{"formula": "Ta", "sg": "Im-3m", "case": "interstitial F at the 1/2⟨111⟩ screw dislocation, Burgers vector 1/2⟨111⟩, line along ⟨111⟩, one defect per 8.5 Å of line", "xc": "PBEsol", "remark": "the same calculation in r2SCAN missed its lab check", "defect–dislocation binding energy, positive for attraction [eV]": 0.25}
{"formula": "MgZnO2 (Pmc21) with Mo replacing 6.25% of the Zn atoms, i.e. 1.3×10²¹ Mo atoms per cm³", "case": "ordered alloy, periodic array of neutral dopants, at the undoped r2SCAN lattice, second-lowest competing form, site symmetry m", "xc": "r²SCAN", "remark": "not checked against measurements", "energy relative to the preferred form with site symmetry 1 [eV]": 0.09, "avg. NN bond length at the Mo atom [Å]": 2.130, "length of the shortest bond to molybdenum [Å]": 2.017, "longest bond distance from Mo to its first coordination shell [Å]": 2.222, "deviation of the molybdenum position from the ideal site [Å]": 0.29, "total magnetic moment per dopant [μ_B]": 3.93}
{"formula": "intermediate complex in the gas-phase insertion reaction of WF6 with SiHCl forming W(SiHClF)F5", "case": "singlet, with both the old and the new bonds, off the path", "xc": "PBE0-D3(BJ)//ωB97X-D3(BJ)", "remark": "not checked against measurements", "enthalpy relative to the separated reactants at 298 K [kJ/mol]": -49.7}
{"formula": "bare Ir(111)", "case": "band of the skeletal bend at CH bonded to two C, Ir and Pt (the higher in wavenumber of 2 such; one mode per cell) at the reacting site after the step Pt(MeCp)Me3 → C9H15Pt* + H* (Pt(MeCp)Me3 dissociates at a C-H bond of the ring's methyl), 1.0 nm² cell", "xc": "r²SCAN+rVV10", "remark": "such values missed their lab check in r2SCAN+rVV10; the product may have lower forms", "vibrational frequency in the harmonic approximation [cm^-1]": 898}
{"formula": "penetration of atomic phosphorus into the silicon-terminated (112) surface of tetragonal-phase WSi2", "case": "1.2 P atoms/nm², from its most stable site on the surface to that up to 2.15 Å deep", "xc": "rev-vdW-DF2", "remark": "not checked against measurements; the saddle leads to a state with a displaced host atom", "zero-point-exclusive overall barrier height [eV]": 4.53}
{"formula": "elementary step cyclo[CH(O)CH2CH2CHCHCH2CH2CH]* → 1,5-COD* + O* over Pt(111)", "case": "cod: 1,5-cyclooctadiene", "xc": "RPBE//rev-vdW-DF2", "activation barrier relative to the adsorbed reactant [eV]": 1.05}
{"formula": "YAG (Al5Y3O12)", "sg": "Ia-3d", "case": "strontium dopant on an aluminum site (Sr_Al), on the 16a site with 6 O neighbours at a mean 1.92 Å, with the pure elements as reservoirs", "xc": "rev-vdW-DF2 with HSE06 band edges", "remark": "not converged with the cell's size; not checked against measurements", "formation energy with the Fermi level at midgap [eV]": 3.78, "most stable charge state with the Fermi level at midgap [e]": -1}
{"formula": "Al substituting for Mo at the (112)[1-10] symmetric tilt grain boundary in C11b MoSi2", "case": "substituting on the most open Mo site, one solute atom per 0.82 nm²", "xc": "r²SCAN", "remark": "not checked against measurements", "ΔE_seg from a substitutional site in bulk MoSi2 (negative = attractive) [eV]": -1.16}